First-principles data

compound  symmetry  case  theory  remark  E_surf [J/m^2]
Ca2PdCuAl4  #38  (010) surface plane, 8.3 Å thin film  vdW-DF2  doubtful: it includes the strain energy of another functional's geometry  0.91
SrMgPd4Sn2  #166  (11-20) surface plane, 4.5 Å thin film  GGA-PBEsol  -  1.00
Rh8Pd  I4/mmm  (100) surface, 8.0 Å film  r²SCAN  -  2.61
ThPtIn  #189  (10-10) surface plane, 6.5 Å thin film  PET-OMat-S (machine-learned potential)  -  1.23
V2Al3  #213  (001) surface plane, 11.6 Å thin film  HSEsol  doubtful: it includes the strain energy of another functional's geometry  1.89
KGeO6I  #149  (11-20) surface plane, 5.0 Å thin film  TM  doubtful: it includes the strain energy of another functional's geometry  0.88
Ge6SiC  R3m  (11-20) surface, 7.6 Å film  PET-OMAD-S (machine-learned potential)  -  0.83
InAl2P2As  #8  (010) surface plane, 10.0 Å thin film  LAK  doubtful: it includes the strain energy of another functional's geometry  0.88
AgZnGa  #107  (110) surface plane, 12.2 Å thin film  optB86b-vdW  doubtful: it includes the strain energy of another functional's geometry  0.67
Ni3Ga2Al  #123  (110) surface plane, 6.1 Å thin film  HSE  doubtful: it includes the strain energy of another functional's geometry  1.44
NiAu2In  #139  (100) surface plane, 4.0 Å thin film  SevenNet-l3i5 (machine-learned potential)  -  0.82
AuAgIn  #129  (001) surface plane, 8.7 Å thin film  DFT-LDA  doubtful: it includes the strain energy of another functional's geometry  1.34